Calculated properties

Formula; Symmetry; Method; Remark; Volume per atom [Å3/atom]
Si4Ge3C; P-43m; DFT (PBEsol); -; 18
Bi2Te2Se; R-3m; DFT-LDA; -; 31
LaB2; Fmmm; r2SCAN meta-GGA; -; 19
MnPd4Zn; P21/m; DFT (PBE); not the ground state; 15
In2AlP2As; P3m1; PET-OMAD-S+D3(BJ) (machine-learned potential); -; 24
Mg3ZnO4; Pm-3m; MACE-MPA-0 (machine-learned potential); -; 10
ordered Mg0.2Hg0.8S; R3m; DFT (PBE); -; 26
Mg2Zn; C2/m; DFT (PBEsol); -; 19